First-principles data

Calculations on Ag$_{2}$P$_{3}$O$_{9}$ (space group P6$_{3}$/mcm) with r²SCAN (remark: has imaginary modes; may be too low, without LO-TO splitting) yield a largest phonon frequency in the Brillouin zone of 1178 1/cm.